{"formula": "Ag3TeF8", "sg": "C222", "xc": "LDA", "remark": "doubtful: it relaxed to a cell whose proportions differ from the given one's by over 8%", "density of states N(E) averaged over approximately EF ± 0.4 eV [states/eV per atom]": 0.414}
{"formula": "Ba5As3", "sg": "P63/mcm", "case": "(0001) in-plane biaxial strain of +4.5%", "xc": "HSE06", "density of states N(E) averaged over approximately EF ± 0.4 eV [states/eV per atom]": 0.344}
{"formula": "NbW3S4Se4", "sg": "P-6m2", "case": "(0001) plane strained biaxially by -3%, remaining dimensions unchanged", "xc": "TM", "density of states N(E) averaged over approximately EF ± 0.4 eV [states/eV per atom]": 0.263}
{"formula": "Sc2PdPt", "sg": "P4/mmm", "xc": "PBEsol", "density of states N(E) averaged over approximately EF ± 0.4 eV [states/eV per atom]": 0.648}
{"formula": "Fe5PtNi6", "sg": "Cmmm", "xc": "PBEsol", "density of states N(E) averaged over approximately EF ± 0.4 eV [states/eV per atom]": 0.881, "spin polarization P close to the Fermi level [%]": -40.93, "largest single-site spin moment (m_max) [μB]": 2.694}
{"formula": "RhCoRu2Ni2", "sg": "Cm", "case": "at 16 gigapascals", "xc": "LDA", "density of states N(E) averaged over approximately EF ± 0.4 eV [states/eV per atom]": 1.420, "spin polarization P close to the Fermi level [%]": -4.43, "largest single-site spin moment (m_max) [μB]": 0.862}
{"formula": "PdPt3Se8", "sg": "R-3", "case": "+0.8% biaxial strain in the (0001) plane", "xc": "GFN1-xTB (tight binding)", "density of states N(E) averaged over approximately EF ± 0.4 eV [states/eV per atom]": 0.474, "E_strain [meV/atom]": 0.914, "average in-plane normal stress (+ tensile, − compressive) [GPa]": 0.826}
{"formula": "TaNb10", "sg": "C2/m", "case": "at 10 gigapascals", "xc": "AM05", "density of states N(E) averaged over approximately EF ± 0.4 eV [states/eV per atom]": 1.337}
{"formula": "InAs", "sg": "Cmcm", "xc": "LDA", "density of states N(E) averaged over approximately EF ± 0.4 eV [states/eV per atom]": 0.397}
{"formula": "HfTi2N3", "sg": "C2/m", "case": "-0.5% biaxial strain in the (010) plane", "xc": "PBEsol", "density of states N(E) averaged over approximately EF ± 0.4 eV [states/eV per atom]": 0.381, "E_strain [meV/atom]": 1.122, "average in-plane normal stress (+ tensile, − compressive) [GPa]": -3.469}
{"formula": "La2Ag3Al", "sg": "Fmmm", "case": "+4.5% shear deformation between [001] and [010]", "xc": "PBEsol", "density of states N(E) averaged over approximately EF ± 0.4 eV [states/eV per atom]": 0.735, "E_strain [meV/atom]": 4.878, "shear stress τ [GPa]": 1.510}
{"formula": "Co4PdPt", "sg": "Cm", "case": "without spin polarization", "xc": "r2SCAN", "density of states N(E) averaged over approximately EF ± 0.4 eV [states/eV per atom]": 2.115}
{"formula": "HfTi2Zn2Al2", "sg": "C2/m", "case": "(001) in-plane biaxial strain of +2.25%", "xc": "r2SCAN+SOC", "remark": "doubtful: the average over energy may be far from the value at the Fermi level itself, and can even change the other way", "density of states N(E) averaged over approximately EF ± 0.4 eV [states/eV per atom]": 0.703}
{"formula": "Ni3HgAlGa", "sg": "Pmmm", "case": "+0.5% biaxial strain in the (001) plane", "xc": "r2SCAN", "density of states N(E) averaged over approximately EF ± 0.4 eV [states/eV per atom]": 0.462, "E_strain [meV/atom]": 0.410, "average in-plane normal stress (+ tensile, − compressive) [GPa]": 0.965}
{"formula": "alpha-Ti3C2Si", "case": "+2.25% shear deformation between [11-20] and [0001]", "xc": "rSCAN", "density of states N(E) averaged over approximately EF ± 0.4 eV [states/eV per atom]": 0.301}
{"formula": "Zr3Fe8Zn", "sg": "R3m", "case": "no spin", "xc": "PBEsol", "density of states N(E) averaged over approximately EF ± 0.4 eV [states/eV per atom]": 1.667, "relative energy vs. the run started from ferromagnetic order [meV per Fe atom]": 144.7}
{"formula": "Cu2SnTe3", "sg": "P21/m", "xc": "TASK", "density of states N(E) averaged over approximately EF ± 0.4 eV [states/eV per atom]": 0.423}
{"formula": "Zn4InPbSi2As8", "sg": "Amm2", "case": "+2% uniaxial strain along [010]", "xc": "GAM", "density of states N(E) averaged over approximately EF ± 0.4 eV [states/eV per atom]": 0.378, "E_strain [meV/atom]": 1.591, "applied uniaxial stress (σ > 0 for tension) [GPa]": 1.194}
{"formula": "Fe2CoNiGe8", "sg": "Immm", "xc": "PBEsol", "density of states N(E) averaged over approximately EF ± 0.4 eV [states/eV per atom]": 0.396, "spin polarization P close to the Fermi level [%]": 20.29, "largest single-site spin moment (m_max) [μB]": 0.627}
{"formula": "WTa3Se8", "sg": "P-6m2", "xc": "LDA", "density of states N(E) averaged over approximately EF ± 0.4 eV [states/eV per atom]": 0.530}
{"formula": "InRuO3", "sg": "Pnma", "case": "on the lattice of YRuO3", "xc": "WC", "density of states N(E) averaged over approximately EF ± 0.4 eV [states/eV per atom]": 0.622, "spin polarization P close to the Fermi level [%]": -30.46, "largest single-site spin moment (m_max) [μB]": 0.677}
{"formula": "V9W4", "sg": "R-3m", "xc": "r2SCAN", "density of states N(E) averaged over approximately EF ± 0.4 eV [states/eV per atom]": 0.700, "spin polarization P close to the Fermi level [%]": 6.44, "largest single-site spin moment (m_max) [μB]": 0.541}
{"formula": "Ni4B3", "sg": "Pnma", "case": "at 9 gigapascals", "xc": "r2SCAN", "density of states N(E) averaged over approximately EF ± 0.4 eV [states/eV per atom]": 0.316}
{"formula": "Ti4S5Se2Te", "sg": "P3m1", "xc": "LDA", "density of states N(E) averaged over approximately EF ± 0.4 eV [states/eV per atom]": 0.639}
{"formula": "HfTa5C3Ge3", "sg": "P3m1", "xc": "WC", "density of states N(E) averaged over approximately EF ± 0.4 eV [states/eV per atom]": 0.587}
{"formula": "Y3IrCuNiAl3", "sg": "P-62m", "xc": "HSE06", "density of states N(E) averaged over approximately EF ± 0.4 eV [states/eV per atom]": 0.579}
{"formula": "InB2As3", "sg": "P63/m", "xc": "HSE06", "density of states N(E) averaged over approximately EF ± 0.4 eV [states/eV per atom]": 0.133}
{"formula": "WCoPt2", "sg": "I4/mmm", "case": "AFM, alternating (101) planes", "xc": "SOGGA11", "remark": "doubtful: the average over energy may be far from the value at the Fermi level itself, and can even change the other way", "density of states N(E) averaged over approximately EF ± 0.4 eV [states/eV per atom]": 1.092}
{"formula": "TiVB2", "sg": "P21/c", "xc": "LDA", "density of states N(E) averaged over approximately EF ± 0.4 eV [states/eV per atom]": 0.441}
{"formula": "MgCu5S5Se", "sg": "P3m1", "xc": "mTASK", "density of states N(E) averaged over approximately EF ± 0.4 eV [states/eV per atom]": 0.644}
{"formula": "Zr3As4", "sg": "I-43d", "xc": "HSE06", "density of states N(E) averaged over approximately EF ± 0.4 eV [states/eV per atom]": 0.143}
{"formula": "ScNb2O6", "sg": "P-1", "xc": "r2SCAN-L", "density of states N(E) averaged over approximately EF ± 0.4 eV [states/eV per atom]": 0.409}